{"compound": "(0 0 1)-oriented orthorhombic barium metaniobate surface", "space_group": "C2221", "system": "terminated by 3 O, with 2 Nb beneath, from the bulk band edges", "method": "DFT (r2SCAN)", "IP [eV]": 7.0}
{"compound": "(1 0 0)-oriented SnTe2S6 surface", "space_group": "C2/m", "system": "Te-terminated, with 2 S beneath, from the bulk band edges", "method": "hybrid DFT (HSE06)", "IP [eV]": 5.6}